Computed values

| Crystal | Symmetry | Case | Theory | Remark | Result |
|---|---|---|---|---|---|
| ordered Ta$_{0.25}$Nb$_{0.75}$S$_{2}$ | P$\bar{6}$m2, no. 187 | - | PBE+D3(BJ) | doubtful | density of states within about 0.4 eV of the Fermi level 0.659 states/eV per atom |
| Cd3Hg3S4Se2 | Cm | -0.8% uniaxial strain along [100] | Stillinger-Weber (force field) | - | volume 26 Å³ per atom |
| Ta$_{2}$ScYO$_{8}$ | C2, no. 5 | +4.5% shear deformation between [100] and [010] | PBE | doubtful | hole mass (harmonic mean over directions) 2.165 m_e |
| TiSiO$_{4}$ | P2, no. 3 | - | MACE-MPA-0+D3(BJ) (machine-learned potential) | - | lowest optical phonon at the zone centre (negative if imaginary) -80.82 cm⁻¹ |
| Si-III | - | +3% (001) biaxial strain | PET-MAD-S 1.6 (machine-learned potential) | - | lowest optical phonon at the zone centre (negative if imaginary) 175.2 cm⁻¹ |
| ordered NaCl$_{0.8}$Br$_{0.2}$ | R$\bar{3}$m, no. 166 | -1.5% (0001) biaxial strain | optB88-vdW | - | mean in-plane stress, positive in tension -0.750 GPa |
| AlScAg$_{2}$O$_{4}$ | P$\bar{3}$m1, no. 164 | - | PBE | - | mean electron mass 0.47 electron masses |
| ordered ZnS$_{0.75}$Te$_{0.25}$ | Cm, no. 8 | (001) in-plane biaxial strain of -3%, no out-of-plane cell relaxation | HSE06@PBE | - | calculated smallest direct gap 1.832 eV |